DFT results

At the the RPA on a reaction (on r²SCAN's orbitals, with some energies from r²SCAN) level, TaNb2O8 in P-1, no. 2 (reaction: anode_Li) (remark: from its rivals) shows a RPA-calculated mean Li half-cell voltage on discharge to 0.05 V of 1.21 V.
According to the RPA on a reaction (on r²SCAN's orbitals, with some energies from r²SCAN+rVV10), Ta5O7 in P4/mmm, no. 123 (reaction: anode_Li) (remark: from its rivals) has a RPA-calculated mean Li half-cell voltage on discharge to 0.05 V of 0.96 V.